Simulation summary

According to r2SCAN, BAs [F-43m] (in biaxial tension in (110), equal strains in the plane, free along its normal) (remark: not checked against measurements) has an ideal biaxial strength (first peak of the true stress) of 27.2 GPa, an engineering biaxial strain at the peak stress of 16 % and a ratio of the ideal strength to the biaxial modulus of 0.075. At the HSE06 on r2SCAN geometries level, LiTaO3 [R3c] (LiNbO3-type structure, in biaxial tension in (0001), equal strains in the plane, free along its normal) (remark: not checked against measurements; the structure may change to another form before the highest stress; the functionals may not fail in the same way; in r2SCAN an instability sets in before the peak) shows an ideal biaxial strength (estimated at r2SCAN's peak strain) of 27.0 GPa.